Within r2SCAN meta-GGA, Y5Pu3Se8 in R-3m is found to have a mass that the first step takes up as Al of 1.2 %.
Ba3O in Cmme was studied in r2SCAN meta-GGA, where its mass that the first step takes up as Al equals 1.6 %.
Within r2SCAN meta-GGA, PtTl2 in I4/mcm is found to have a mass that the first step takes up as Al of 0.7 %.
YCu4Al2 in I4/mmm was studied in r2SCAN meta-GGA, where its mass that the first step takes up as Al equals 2.4 %.
Within r2SCAN meta-GGA, CaLa2Bi2 in Pnma is found to have a mass that the first step takes up as Al of 2.2 %.
NaNiSbO4 in Imma was studied in r2SCAN meta-GGA, where its mass that the first step takes up as Al equals 7.4 %.
Y4CoSe3 in P2/c was studied in r2SCAN meta-GGA, where its mass that the first step takes up as Al equals 1.7 %.
Sc3MgIn2 in C2/m was studied in r2SCAN meta-GGA, where its mass that the first step takes up as Al equals 13.9 %.
Nb4O5 in P42/nmc was studied in r2SCAN meta-GGA, where its mass that the first step takes up as Al equals 4.0 %.